First-principles data

amorphous SiO2 with 4.1 OH/nm², reaction O-[C3H9Si]* + Ru(EtCp)2 → O-Ru(EtCp)* + [C3H9Si]EtCp (Ru(EtCp)2 = bis(ethylcyclopentadienyl)ruthenium) at a full inhibitor layer of (diethylamino)trimethylsilane (bound by SiMe3(NEt2) + H* → SiC3H9* + C4H11N; 2.8 per nm²), less one molecule per cell,, 1.45 nm² surface unit cell, gas-phase pressure of 10 Pa by transition-state theory on ωB97M-V//r2SCAN+rVV10 (remark: not checked against measurements; a higher saddle may lie on the way; from a constrained structure, not a true saddle; one patch of a glass that a learned potential made; the slab has a lower form; with estimated vibrations) → lg(k/s⁻¹) for the reaction starting from the adsorbed state, 250 °C -27.4